{"formula": "low-density a-InGaZnO4 model with ρ = 5.24 g·cm⁻³", "case": "Ga atom (neighbours O at 1.83, 1.89 and 1.90 Å; H at 1.61 Å; nearest metal Zn at 3.01 Å; 1.61 Å from the defect) at an O vacancy holding two H (charge 0; as two H on metals; the missing O was bonded to 1 In, 1 Ga and 1 Zn; nearest metals Ga at 1.7 Å, Zn at 1.8 Å, In at 2.7 Å, Zn at 2.8 Å and In at 3.5 Å)", "xc": "LAK ΔSCF on r2SCAN geometries", "remark": "not checked against measurements; a learned potential made the glass", "ΔBE(Ga 2p) relative to the Ga mean in the defect-free film [eV]": 0.04}